TaNbWMo in #216, neutral Mo-site vacancy, pure-element reservoirs, 32-atom supercell / MACE-MPA-0 (machine-learned potential) / defect formation energy 2.95 eV
Ti<sub>3</sub>Nb<sub>2</sub>Ge<sub>3</sub> in #193, neutral Ge-site vacancy, pure-element reservoirs, 32-atom supercell / hybrid DFT (HSE06) (remark: doubtful: it includes the strain energy of another functional's geometry) / defect formation energy 4.01 eV
CuGeAsSe in #160, neutral Cu on the As site, pure-element reservoirs, 28-atom supercell / hybrid DFT (HSE06) (remark: doubtful: it includes the strain energy of another functional's geometry) / defect formation energy 1.51 eV
LiSnS<sub>2</sub> in #166, neutral Li interstitial, pure-element reservoirs, 28-atom supercell / rev-vdW-DF2 (remark: doubtful: it includes the strain energy of another functional's geometry) / defect formation energy -1.01 eV
ordered Sn<sub>0.25</sub>Ge<sub>0.625</sub>Si<sub>0.125</sub> in #25, neutral Si on the Ge site (site 3 of 5), pure-element reservoirs, 32-atom supercell / optPBE-vdW (remark: doubtful: it includes the strain energy of another functional's geometry) / defect formation energy 0.07 eV
In<sub>5</sub>GaAl<sub>2</sub>As<sub>8</sub> in #6, neutral In-site vacancy (site 3 of 5), pure-element reservoirs, 32-atom supercell / r²SCAN+D4 (remark: doubtful: it includes the strain energy of another functional's geometry) / defect formation energy 3.90 eV
Nb4GeSe8 in P-1, neutral Nb vacancy (site 1 of 2), 26-atom cell, from the pure elements / rVV10 / defect formation energy 2.84 eV
CsBi<sub>2</sub>Br<sub>7</sub> in #2, neutral Br-site vacancy (site 4 of 7), pure-element reservoirs, 40-atom supercell / DFT (PBEsol) / defect formation energy 2.40 eV
Ag<sub>3</sub>Al in #15, neutral Ag-site vacancy (next to 9 Ag and 3 Al), 32-atom cell, Ag-rich growth conditions / hybrid DFT (HSE06) (remark: doubtful: it includes the strain energy of another functional's geometry) / defect formation energy 0.65 eV
Ca<sub>3</sub>As<sub>2</sub>P in #189, neutral Ca-site vacancy (site 2 of 2), pure-element reservoirs, 36-atom supercell / rev-vdW-DF2 (remark: doubtful: it includes the strain energy of another functional's geometry) / defect formation energy 4.04 eV
PbCd2Se3 in C2/c, neutral Se vacancy (site 2 of 2), 36-atom cell, from the pure elements / SevenNet-0+D3(BJ) (machine-learned potential) / defect formation energy 1.40 eV
RuPt<sub>4</sub>Cu<sub>2</sub>Al in #123, neutral Cu-site vacancy (next to 8 Pt and 4 Ru), pure-element reservoirs, 32-atom supercell / optB88-vdW (remark: doubtful: it includes the strain energy of another functional's geometry) / defect formation energy 1.22 eV
Hf<sub>2</sub>TaS<sub>2</sub>Se<sub>4</sub> in #156, neutral Ta on the Hf site (next to 3 S and 3 Se), pure-element reservoirs, 36-atom supercell / r²SCAN+D3(BJ) / defect formation energy 2.15 eV
Ga6P2AsSb3 in P1, neutral Ga interstitial, 24-atom cell, from the pure elements / PET-MAD-S 1.6+D3(BJ) (machine-learned potential) / defect formation energy 1.79 eV
Co<sub>5</sub>Ni<sub>3</sub>Si<sub>4</sub> in #6, neutral Si-site vacancy (site 4 of 4), pure-element reservoirs, 24-atom supercell / SevenNet-0 (machine-learned potential) / defect formation energy 3.00 eV
CoPdNiSi6 in P3m1, neutral Pd-on-Co antisite, 36-atom cell, from the pure elements / DFT (PBEsol) / defect formation energy 1.35 eV